{"compound": "amorphous InGaZnO4 of low density (5.53 g/cm³)", "system": "Ga atom (bonded to 4 O; 3.05 Å from the defect) at an O vacancy holding one H (charge +1; as H on metal; the missing O was bonded to 1 Ga and 2 Zn; nearest metals Ga at 1.7 Å, Zn at 2.0 Å, Ga at 3.0 Å, Zn at 3.1 Å and Ga at 3.7 Å)", "method": "r2SCAN meta-GGA", "remark": "such values missed their lab check; a learned potential made the glass", "gallium-71 quadrupolar coupling C_Q [MHz]": 11.9, "quadrupole asymmetry parameter η": 0.70}